* amorphous-phase La₂Si₂O₇, reaction La-O + H2S → La-SH + H-O of one molecule with one La-O bond, reactant state with adjacent molecule, typical La–O bond 2.43 Å, attacked La with 6 O, leaving O bonded to 1 Si and 2 La, angles to the bond 116° and 136°: r²SCAN+rVV10 (remark: a learned potential made the glass; other bonds change too) Bader charge on the attacked La atom 2.22 e, net atomic charge of the leaving O from Bader analysis -1.53 e, Bader effective charge of the S atom originating from the molecule 0.01 e, transferred-H Bader charge 0.02 e